Calculated properties

Within DFT (PBE), As on the Si site (AsSi) (site 4 of 5) in CGeSi14 (P-42m) (1 in 28) (remark: doubtful) is found to have a ΔE_sub of 0.49 eV.
The (11-20) face of ordered Si0.5Ge0.5 (R-3m) (5.9 Å film, hydrogen-capped) was studied in DFT (PBEsol), where its CBM depth below vacuum equals 3.29 eV.
The (101) face of intermetallic AuTl2 (I4/mcm) (8.9 Å film) was studied in r2SCAN meta-GGA, where its density of states within about 0.2 eV of the Fermi energy equals 0.391 states/eV per atom.
The (110) face of Ti2ZrCN2 (I4/mmm) (6.6 Å film) was studied in r2SCAN meta-GGA, where its E_vac − EF equals 2.89 eV.
Within DFT-LDA, the (001) face of nickel indium antimonide (Ni3In2Sb2) (C2/m) (5.0 Å film) (remark: doubtful: it includes the strain energy of another functional's geometry) is found to have a γ_surf of 0.76 J m⁻².
intermetallic CuNi3 (Pm-3m) was studied in DFT (PBE) (remark: doubtful), where its density of states within about 0.2 eV of the Fermi energy equals 1.115 states/eV per atom, its average vF equals 2.800 10⁵ m/s and its electron spin polarization in an energy window around EF equals -56.88 %.
Within DFT (PBEsol), a neutral Nd vacancy (VNd) in a sheet of neodymium lanthanum telluride (NdLaTe6) (32-atom cell) (remark: doubtful) is found to have an E_vac − EF of 5.15 eV.
gallium phosphide (GaP) was studied in PBE+D3, where its computed bandgap equals 1.66 eV. Experiment gives GaP (F-43m) a band gap of 2.25 eV (zincblende, 300 K).
Within DFT (PBEsol), zinc indium gallium telluride (ZnInGaTe4) (I-4) is found to have a mean atomic volume of 31.1 Å³/atom.
A neutral N vacancy (next to 6 Mo) in MoWN2 (P-6m2) (32-atom cell) was studied in DFT (PBEsol), where its mean radial shift ⟨Δr⟩ of the defect's first neighbours (negative if inward) equals -0.011 Å and its maximum host-atom displacement Δr_max equals 0.105 Å.
Within PW91, Zn on the Si site (ZnSi) in ordered Pt2Ge0.5Si0.5 (C2/m) (1 in 4) (remark: doubtful) is found to have a density of states within about 0.4 eV of the Fermi energy of 0.333 states/eV per atom.
A neutral Ir vacancy (VIr) in intermetallic IrCu2Al3 (Cmmm) (24-atom cell, from the pure elements) was studied in DFT-LDA (remark: doubtful: it includes the strain energy of another functional's geometry), where its E_f equals 1.95 eV.
Within PBE+D3(BJ), ordered W0.5Mo0.5O2 (Cm) is found to have an a of 10.09 Å, a cell parameter along the b axis of 2.824 Å, a lattice constant c of 4.892 Å, a calculated density of 8.296 g/cc, a ⟨dNN⟩ of 2.035 Å and an angle between the a and c axes of the conventional cell of 99.31 deg.
Within DFT (PBEsol), a neutral N vacancy (VN) (next to 2 Sn and 3 Zn) in zinc tin nitride (ZnSnN2) (P-6m2) (32-atom cell) is found to have a mean radial shift ⟨Δr⟩ of the defect's first neighbours (negative if inward) of 0.048 Å and a maximum host-atom displacement Δr_max of 0.797 Å.
Within SevenNet-l3i5 (machine-learned potential), lanthanum scandium bismuth oxide (LaSc2BiO6) (R3) is found to have an elastic stiffness coefficient c44 of 57.66 GPa.
Within PET-OMAD-S (machine-learned potential), ordered In0.25Ga0.75Sb (P-43m) is found to have a ΔEf of -0.10 eV/atom.
Within DFT-LDA, neutral interstitial F (F_i) in hexagonal graphite (C) (36-atom cell, from the pure elements) (remark: doubtful: it includes the strain energy of another functional's geometry) is found to have an E_f of -0.10 eV.
Within DFT (PBEsol), Sb on the Ge site (SbGe) in a sheet of GeS (12.5% Sb) (remark: doubtful) is found to have an E_vac − EF of 3.73 eV.
FePTe3 (R-3) was studied in HSE06 hybrid DFT, where its computed bandgap equals 0.00 eV.
The (111) surface of Au3Cu (Pm-3m) (4.6 Å film) was studied in DFT (PBEsol) (remark: doubtful), where its E_vac − EF equals 5.35 eV.
The (111) face of Ag (12.0 Å film) was studied in PET-MAD-S 1.6 (machine-learned potential), where its γ_surf equals 0.92 J m⁻². In experiments on Ag (Fm-3m), the mean surface energy is 1.14 J/m².
Within DFT (PBEsol), the (10-10) face of intermetallic YGaPb (P-62m) (13.3 Å film) (remark: doubtful) is found to have a density of states within about 0.2 eV of the Fermi energy of 0.664 states/eV per atom.
Within PBE+D3(BJ), In4Sb3As (P-43m) is found to have a ΔEf of -0.07 eV/atom.
Within DFT-LDA, the (110) face of intermetallic FeCu3 (P4/mmm) (5.4 Å film) is found to have a net spin moment of 0.70 Bohr magnetons per atom.